Computed values

## FrRbAu2 (Amm2)
r²SCAN shifted to the HSE06 gap results
calculated onset–gap separation (E_onset − E_gap): 0.10 eV
direct-transition absorption onset at α = 10 × 10⁴ cm⁻¹: 1.03 eV
absorption coefficient at 589 nm from direct transitions: 27 per μm
theoretical maximum power conversion efficiency of a 0.5 μm thick solar cell from direct absorption: 0.4 %

## SrPtAuSb2 (P21/m)
DFT-r2SCAN results
ε2 at 0.5 eV excluding the intraband (Drude) term: 53
ε2 at 0.75 eV excluding the intraband (Drude) term: 45
ε2 at 1 eV excluding the intraband (Drude) term: 34
ε2 at 1.25 eV excluding the intraband (Drude) term: 21
ε2 at 1.5 eV excluding the intraband (Drude) term: 15
ε2 at 2 eV excluding the intraband (Drude) term: 12

## GaMo₅Nb₆ (#71)
DFT-r2SCAN results
remark: metallic, and in good metals electrons carry most of the heat
bulk-to-shear modulus ratio: 2.68
speed of longitudinal sound waves: 5.87 km s⁻¹
transverse speed of sound: 2.93 km s⁻¹
Debye sound velocity vD: 3.29 km s⁻¹
Debye temp.: 383 K
minimum lattice thermal conductivity κ_min: 1.0 W m-1 K-1

## Ag₂SrSiSeS₃ (#1)
DFT-r2SCAN results
elastic tensor component C24: -0.7 GPa
elastic tensor component C25: -2.2 GPa
elastic tensor component C26: 7.4 GPa
elastic tensor component C34: 0.1 GPa
elastic tensor component C35: 1.8 GPa
elastic tensor component C36: 7.9 GPa